Calculated properties

crystal, space group, system, theory, remark, electron affinity [eV], expt.
trigonal Cd₂SSe(112̄0) slab, P3m1, d_slab = 8.6 Å, r²SCAN+D4, -, 4.19, -
orthorhombic CsCNO(100) slab, Pnma, d_slab = 3.9 Å, HSE06@PBE, -, 1.15, -
orthorhombic BiBaO₂Cl(100) slab, Cmcm, d_slab = 11.6 Å, DFT-LDA, -, 4.43, -
yellow thallium monoiodide, -, "atomically thin sheet, 1 monolayer", DFT-LDA, -, 2.53, TlI (Cmcm): electron affinity = 3 eV (p-type)
monoclinic MoW₂S₅Te, Cm, "atomically thin sheet, 2 monolayers", DFT (PBE), doubtful, 4.56, -
rutile vanadium(IV) oxide(001) slab, P4₂/mnm, d_slab = 7.1 Å, PBE+U, doubtful, 4.98, -
GeO₂ (germanium(IV) oxide), -, "thin (0001)-oriented layer, thickness ≈ 10 Å, S substituted for the outermost O", DFT (PBE), -, 4.31, -
zhangpeishanite (BaFCl), -, "(100) face, d_slab = 8.7 Å", r2SCAN meta-GGA, -, 0.71, -